Computed values

According to r2SCAN, Sr3Ni8B8 in C2/m has a crystallographic density Dx of 4.55 g/cm³, an E_compound − E_competing phases of 96 meV/atom, an E_coh of 5.15 eV/atom and a density of states at the Fermi level of 0.33 per eV per atom.

At the r²SCAN+rVV10 level, orthorhombic AcSbS₃ in #19 shows a crystallographic density Dx of 5.85 g/cm³, an E_compound − E_competing phases of -23 meV/atom and an E_coh of 4.63 eV/atom.

At the r2SCAN level, Fe3H in P4/nmm shows a crystallographic density Dx of 7.49 g/cm³, an E_compound − E_competing phases of 25 meV/atom, an E_coh of 4.06 eV/atom and a density of states at the Fermi level of 0.41 per eV per atom.

According to r2SCAN, monoclinic YGe₃N₅ in #14 has a crystallographic density Dx of 5.42 g/cm³, an E_compound − E_competing phases of -17 meV/atom and an E_coh of 4.99 eV/atom.

According to r2SCAN, monoclinic GdZrO₄ in #12 has a crystallographic density Dx of 6.79 g/cm³, an E_compound − E_competing phases of 77 meV/atom and an E_coh of 6.89 eV/atom.

At the r²SCAN+rVV10 level, triclinic Cu₅BO₃Se in #1 shows a crystallographic density Dx of 5.80 g/cm³, an E_compound − E_competing phases of 95 meV/atom and an E_coh of 4.68 eV/atom.

According to r2SCAN, orthorhombic WNiRu in #38 has a crystallographic density Dx of 14.36 g/cm³, an E_compound − E_competing phases of 9 meV/atom, an E_coh of 6.35 eV/atom and a density of states at the Fermi level of 0.57 per eV per atom.

According to r²SCAN+rVV10, WBi3 in P4/nmm has a crystallographic density Dx of 11.61 g/cm³, an E_compound − E_competing phases of 73 meV/atom, an E_coh of 3.94 eV/atom and a density of states at the Fermi level of 0.47 per eV per atom.

At the r2SCAN level, Sr2FeAuS4 in Pmc21 shows a crystallographic density Dx of 4.44 g/cm³ and an E_coh of 4.31 eV/atom.

According to r2SCAN, orthorhombic TiAg₅Hg in #51 has a crystallographic density Dx of 10.49 g/cm³, an E_compound − E_competing phases of 24 meV/atom, an E_coh of 2.80 eV/atom and a density of states at the Fermi level of 0.32 per eV per atom.

At the r²SCAN+rVV10 level, Cu2Ga2TaSe5 in Pm shows a crystallographic density Dx of 6.49 g/cm³, an E_compound − E_competing phases of 115 meV/atom, an E_coh of 4.14 eV/atom and a density of states at the Fermi level of 0.01 per eV per atom.

At the r2SCAN level, Ti2MoGa in Fm-3m shows a crystallographic density Dx of 6.97 g/cm³, an E_compound − E_competing phases of 44 meV/atom, an E_coh of 4.84 eV/atom and a density of states at the Fermi level of 0.65 per eV per atom.

At the r²SCAN+U level, Pr4Co3O10 in P21/c shows a crystallographic density Dx of 7.14 g/cm³, an E_compound − E_competing phases of 7 meV/atom and a density of states at the Fermi level of 0.11 per eV per atom.

According to r2SCAN, orthorhombic Ru₃Au₅ in #59 has a crystallographic density Dx of 16.66 g/cm³, an E_compound − E_competing phases of 47 meV/atom, an E_coh of 4.45 eV/atom and a density of states at the Fermi level of 0.53 per eV per atom.

According to r²SCAN+rVV10, orthorhombic MgZnBeS₃ in #31 has a crystallographic density Dx of 3.13 g/cm³, an E_compound − E_competing phases of 57 meV/atom and an E_coh of 4.02 eV/atom.

According to r²SCAN+U, orthorhombic Cu₃NiO₄ in #51 has a crystallographic density Dx of 6.53 g/cm³ and an E_compound − E_competing phases of 64 meV/atom.

At the r²SCAN+rVV10 level, monoclinic Nb₂Te₃ in #12 (spin-restricted) shows a crystallographic density Dx of 7.48 g/cm³, an E_coh of 4.66 eV/atom and a density of states at the Fermi level of 0.286 per eV per atom.

According to r²SCAN+U, orthorhombic Zn₂FeScO₅ in #62 has a crystallographic density Dx of 4.96 g/cm³ and an E_compound − E_competing phases of 13 meV/atom.

According to r²SCAN+rVV10, monoclinic TlFeTe₂ in #15 has a crystallographic density Dx of 6.72 g/cm³, an E_compound − E_competing phases of 60 meV/atom and an E_coh of 3.21 eV/atom.

According to r²SCAN+rVV10, WTe in P63/m (no spin) has a crystallographic density Dx of 9.48 g/cm³, an E_coh of 5.48 eV/atom and a density of states at the Fermi level of 0.547 per eV per atom.

According to r²SCAN+U, Cs2BaFe12O20 in Fm-3 has a crystallographic density Dx of 4.13 g/cm³.

At the r2SCAN level, Y4MnN5 in Pmmm shows a crystallographic density Dx of 5.85 g/cm³, an E_compound − E_competing phases of 65 meV/atom, an E_coh of 5.98 eV/atom and a density of states at the Fermi level of 0.17 per eV per atom.

At the r2SCAN level, monoclinic Bi₂PdHfO₆ in #14 shows a crystallographic density Dx of 9.39 g/cm³, an E_compound − E_competing phases of 16 meV/atom and an E_coh of 5.10 eV/atom.

According to r²SCAN+rVV10, Be3Bi2P4 in P1 has a crystallographic density Dx of 5.27 g/cm³, an E_compound − E_competing phases of 69 meV/atom, an E_coh of 3.66 eV/atom and a density of states at the Fermi level of 0.06 per eV per atom.

At the r²SCAN+U+rVV10 level, CoHfSnO6 in P42nm shows a crystallographic density Dx of 7.57 g/cm³ and an E_compound − E_competing phases of 166 meV/atom.

Experimentally, FeVO4 (P-1) has a density of 3.68 g/cm³. According to r²SCAN+U, monoclinic FeVO₄ in #9 has a crystallographic density Dx of 4.52 g/cm³.

At the r2SCAN level, BiGaO3 in Pmc21 shows a crystallographic density Dx of 8.37 g/cm³, an E_compound − E_competing phases of 33 meV/atom and an E_coh of 4.40 eV/atom.

At the r²SCAN+rVV10 level, monoclinic IrPtSnSiSb in #4 shows a crystallographic density Dx of 11.24 g/cm³, an E_compound − E_competing phases of 42 meV/atom, an E_coh of 5.50 eV/atom and a density of states at the Fermi level of 0.28 per eV per atom.

At the r²SCAN+rVV10 level, rhombohedral CoAu₂Mo₂Te₅ in #166 shows a crystallographic density Dx of 8.74 g/cm³, an E_compound − E_competing phases of 349 meV/atom, an E_coh of 3.58 eV/atom and a density of states at the Fermi level of 0.56 per eV per atom.

At the r2SCAN level, B2 TiCo in #221 shows a crystallographic density Dx of 6.65 g/cm³, an E_compound − E_competing phases of -78 meV/atom, an E_coh of 5.11 eV/atom and a density of states at the Fermi level of 0.58 per eV per atom.

According to r²SCAN+U, triclinic CaNiMoO₆ in #2 has a crystallographic density Dx of 4.47 g/cm³ and an E_compound − E_competing phases of 72 meV/atom.

At the r²SCAN+rVV10 level, hexagonal VNi₃P₃ in #193 shows a crystallographic density Dx of 5.67 g/cm³, an E_compound − E_competing phases of 217 meV/atom, an E_coh of 4.76 eV/atom and a density of states at the Fermi level of 0.51 per eV per atom.